Simulation summary

Task: estimate the DFT (r2SCAN) result for Al3 Zn1 Zr12 (space group Im-3m).
Answer: density 6.19 g/cm³, energy above competing phases 2 meV/atom, cohesive energy 5.30 eV/atom and states at Fermi level 0.78 per eV per atom

Q: What does DFT (r2SCAN) give for Ag6 Au5 B4 Pt19 (space group Cm)?
A: The formation energy is -0.1 eV per atom.

Q: What does DFT (r2SCAN) give for TaNb5BiTe (space group Pmm2)?
A: The formation energy is -0.1 eV per atom.

Task: estimate the RPBE result for the (110) facet of C1 Nb1 W1 (space group P4/nmm) (slab: large).
Answer: adsorption energy of H by RPBE -0.96 eV, adsorption energy of S by RPBE -2.77 eV and adsorption energy of H less that of S by RPBE 1.81 eV

Task: estimate the DFT (r2SCAN) result for the (110) facet of pyrochlore yttrium pyrogermanate (space group Fd-3m).
Answer: surface energy 1.3 J/m²

Q: What does DFT (r2SCAN) give for Cd3 In2 O12 Sn3 (space group P2_1/m)?
A: The shear modulus is 75 GPa and the Young's modulus is 198 GPa.

Q: What does r2SCAN+U+rVV10 give for the (110) surface of NaCuO2 (space group Cmcm)?
A: The surface energy is 0.4 J/m².

Q: What does r2SCAN+rVV10 give for the (311) facet of H6 Ru1 Sn2 (space group Fm-3m) (remark: may be polar)?
A: The surface energy is 0.1 J/m².